Compound; System; Method; Energy relative to the P-3c1 order with 50% unlike pairs [meV/atom]
corundum-type Mg4Ta2O9; P-3c1 order with 67% unlike pairs; DFT (PBEsol); 57.81